Computed values

r2SCAN+rVV10 run on a-Al2O3 with an OH site density of 7.2 sites/nm², reaction MoO2Br2 → MoO2Br* + Br* at a full inhibitor layer of bis(dimethylamino)dimethylsilane (bound by SiMe2(NMe2)2 + H* → SiC4H12N* + C2H7N; 1.8 per nm²), less one molecule per cell,, 1.11 nm² periodic slab model (remark: one patch of a glass that a learned potential made; the slab has a lower form) finished: d_TS(Mo–O), reacting atoms = 2.15 Å, d_TS(Br–Al), reacting atoms = 3.55 Å, d_TS(Mo–Br), reacting atoms = 3.56 Å, d_TS(O–Al), reacting atoms = 1.79 Å